| Formula | Case | Theory | Remark | Mean Bader charge of Ba [e] | Mean Bader charge of Hf [e] | Mean Bader charge of W [e] | Mean Bader charge of O [e] |
|---|---|---|---|---|---|---|---|
| tetragonal (P42/nmc) HfO2 with Ba on 6.25% of the cation sites and W on 6.25% of the cation sites | stress-free, one quasi-random Hf28Ba2W2O64 cell | r2SCAN+rVV10 | the tetragonal cell is distorted, and is tetragonal only on average | 1.55 | 2.73 | 3.09 | -1.34 |